Calculated properties

| Crystal | Symmetry | Theory | Result |
|---|---|---|---|
| SrZrCl$_6$ | #148 | HSE06 hybrid DFT | calculated bandgap 4.93 eV |
| PrRh4B4 (praseodymium rhodium boride) | P42/nmc | r2SCAN meta-GGA | compression modulus 235 GPa |